Calculated properties

We ran r2SCAN+rVV10 on the etch step (*O)3Si(SH) + HF(g) + H2O(g) → (*O)3SiF + H2O(g) + H2S(g) (HF replacing SH, with H2O as the proton's relay) on low-cristobalite SiO2(101) carrying 4.9 single silanol (≡Si–OH) sites per nm² (1.63 nm² surface cell) and found that its pre-reaction highest occupied energy level of the slab with respect to vacuum is -7.30 eV, its pre-reaction lowest unoccupied energy level of the slab with respect to vacuum is -1.63 eV and its dipole change Δμ per cell along the outward surface normal (TS minus starting surface) is 0.27 e Å.
When initially bare monoclinic HfO2(-111), after replacing 3.1 O per nm² by 2 Cl each (1.31 nm² cell) is calculated with HSE06//r2SCAN+rVV10, the vacuum-referenced valence-band maximum (VBM) of the slab is -8.17 eV and the lowest empty electronic level of the slab, measured from vacuum is -3.33 eV.
When the etch step (*Ge)(*Si)(*SiCl)GeCl + HCl(g) → (*Ge)(*Si)GeCl2 + *SiHCl (HCl breaking the Ge-Si dimer bond) on Si0.5Ge0.5(100)-(2×1), with one Cl on each dimer atom (at the Ge that starts bonded to Cl at 2.16, Si at 2.41, Si at 2.47 and Ge at 2.44 Å, whose 2.47 Å bond breaks, 1.22 nm² cell) is calculated with r2SCAN+rVV10 (remark: its k-points omit Γ, so the gap may be too wide; one random arrangement of the alloy), the pre-reaction highest occupied energy level of the slab with respect to vacuum is -6.30 eV and the pre-reaction lowest unoccupied energy level of the slab with respect to vacuum is -4.82 eV.
When the etch step (*N)2SiF2 + HF(g) → (*N)SiF3 + *NH (HF breaking the Si-N back bond; once the site has reacted with 1 HF; the site also has a dative bond to *NH2) on β-Si3N4(0001) with 6.0 × 10¹⁴ OH/cm² and 6.0 × 10¹⁴ NH/cm² (1.50 nm² surface cell) is calculated with r2SCAN+rVV10 (remark: one edge is a state of the slab's back; the surface is metastable, as it has a lower form), the pre-reaction highest occupied energy level of the slab with respect to vacuum is -6.40 eV and the pre-reaction lowest unoccupied energy level of the slab with respect to vacuum is -1.77 eV.